Within DFT-PBEsol, Ag2Ni5 (space group I4/mmm) is found to have a DOS within ~0.2 eV of E<sub>F</sub> of 1.331 states/eV per atom, a spin polarization ratio near the Fermi energy of -68.90 %, a G<sub>Hill</sub> of 62.22 GPa, an E<sub>VRH</sub> of 167.4 GPa, an elastic stiffness coefficient c<sub>11</sub> of 276.3 GPa and an elastic stiffness coefficient c<sub>12</sub> of 111.0 GPa.